Simulation summary

Formula; Space group; System; Theory; Conduction band minimum below the vacuum level [eV]
MoReS2Te2; Imm2; (110) surface, 10.2 Å film; rev-vdW-DF2; 4.53